First-principles data

clean Ru(0001), reaction Ru(EtCp)2 → C14H17Ru* + H* (by C-H scission; Ru(EtCp)2 = bis(ethylcyclopentadienyl)ruthenium) at a full inhibitor layer of 1,3-diisopropylimidazol-2-ylidene (bound by IiPr → C9H15N2* + ½ H2; 1.9 per nm²), 1.57 nm² surface unit cell by r²SCAN+rVV10 (remark: not checked against measurements) => saddle-point energy relative to the isolated reactants 0.61 eV, activation barrier relative to the adsorbed state 1.28 eV, change in transition-state energy on inhibition, inhibited minus uninhibited, most favourable site on each surface 2.91 eV, reaction energy from the separated reactants to the adsorbed products 0.08 eV
amorphous HfO2 with 6.7 OH per 100 Å² of surface, reaction O-H* + HfCl4 → O-HfCl3* + HCl at a full inhibitor layer of dichlorodimethylsilane (bound by SiMe2Cl2 + H* → SiC2H6Cl* + HCl; 3.3 per nm²), less one molecule per cell,, 1.19 nm² surface unit cell by r²SCAN+rVV10 (remark: not checked against measurements; one patch of a glass that a learned potential made) => saddle-point energy relative to the isolated reactants -0.05 eV, activation barrier relative to the adsorbed state 1.17 eV, change in transition-state energy on inhibition, inhibited minus uninhibited, most favourable site on each surface 1.60 eV, reaction energy from the separated reactants to the adsorbed products -0.35 eV, net reaction energy with reactants and products at infinite separation -0.23 eV